{"compound": "Cd2HgSnS4", "space_group": "Pmm2", "system": "keeping the Cd2HgZnS4 lattice", "method": "HSE06", "remark": "without LO-TO splitting", "highest-frequency Γ mode without LO–TO splitting [cm⁻¹]": 334}
{"compound": "wurtzite MgSe", "space_group": "P63mc", "system": "-3% biaxial strain in the (10-10) plane", "method": "MN12-SX", "computed lowest direct band-gap energy E_dir [eV]": 3.716, "measured": "unstrained MgSe (zinc blende, F-43m): band gap = 4.05 eV (300 K)"}
{"compound": "Nb3Ru6In2Ga", "space_group": "Immm", "method": "PBEsol", "electronic density of states near the Fermi level (within about 0.4 eV) [states/eV per atom]": 0.209, "shear modulus (VRH average) [GPa]": 109.2, "Young's modulus E in the Hill approximation [GPa]": 284.5, "frequency of the highest optical mode at Γ in the computed cell [cm⁻¹]": 242.2, "energy relative to the composition-weighted average of NbRu2Ga and NbRu2In in their Fm-3m forms [meV per atom]": 6.675, "Poisson's ratio (Voigt–Reuss–Hill average)": 0.302}
{"compound": "InGa2BAs2P2", "space_group": "Cm", "method": "PET-OMat-S (machine-learned potential)", "bulk modulus B [GPa]": 71}